DFT results

Compound & Case & Functional & Remark & Cl-H distance in the transition state (breaking bond) [Å] & Magnitude of the transition state's imaginary frequency (rigid slab) [cm-1] & Net Bader charge on the adsorbate in the transition state [e] & Zero-point correction to the forward barrier [eV] \\
\hline
reaction HCl* → Cl* + H* on Si-terminated TaSi$_{2}$(10$\bar{1}$2) precovered with 9.2 Cl per nm² & A = 1.53 nm² & rev-vdW-DF2 & the layer has a lower arrangement that the search missed; the surface itself rearranges; the layer rearranges into a higher form than its reference, and a lower one may exist; may include a further rebuilding of the surface; the layer is metastable & 1.36 & 471 & -0.07 & -0.03 \\